First-principles data

With rev-vdW-DF2, we obtain for Al(CH$_3$)$_3$F adsorbed on the Al/Ru-terminated RuAl(110) surface (remark: a bond is so stretched that an adsorbate may be little more than its pieces; some starts fell apart, so it may be short-lived) a C–H bond distance in the adsorbate of 1.20 Å and an Al–F bond distance in the adsorbate of 1.86 Å.